First-principles data

formula, system, theory, remark, result
bare (100) face of W, "one impact of a neutral 8 eV He atom, incidence along the surface normal, impact parameters of 1.86 Å and 1.99 Å with respect to two first-layer W atoms, surface temperature 0 K, depth counted downward from the top host atom", r2SCAN molecular dynamics, "one trajectory, not a mean", slab KE at t = 0.7 fs 0.00 eV; slab KE at t = 4 fs 0.00 eV; slab KE at t = 7.4 fs 0.00 eV; slab KE at t = 10.9 fs 0.00 eV; slab KE at t = 14.7 fs 0.01 eV; slab KE at t = 19.3 fs 0.04 eV
bare (111) face of Pt, "one impact of a neutral 14.3 eV Xe atom, approach at 45° from perpendicular, extrapolated incoming path passing two first-layer Pt atoms at 1.37 and 0.74 Å, target temperature 0 K, depth increasing inward from the highest host atom", r2SCAN molecular dynamics, "one trajectory, not a mean", slab KE at t = 83.8 fs 1.22 eV; slab KE at t = 91.5 fs 2.89 eV; slab KE at t = 147.8 fs 2.81 eV; slab KE at t = 202.4 fs 2.29 eV; slab KE at t = 238.6 fs 1.96 eV; slab KE at t = 293 fs 2.22 eV